Simulation summary

| Formula | System | Method | Remark | Ionization energy [eV] |
|---|---|---|---|---|
| GeSb2SeTe3 | sheet, -0.5% biaxial strain in its plane | PBE | doubtful | 4.41 |